According to DFT (PBEsol), In2Te [P4/nmm] has a formation energy of -0.14 eV per atom. In the lab, In2Te (phase not stated) shows a formation enthalpy of -19 kcal/mol, or -0.275 eV/atom (298 K). According to DFT (PBEsol), C1 Sc2 Tl1 [R3m] has a formation energy of -0.55 eV per atom. According to DFT (PBEsol), TcRuAl2 [Fm-3m] has a formation energy of -0.40 eV per atom. According to r2SCAN meta-GGA, Al1 Ir1 Li1 Mg1 [R-3m] has a formation energy of -0.60 eV per atom.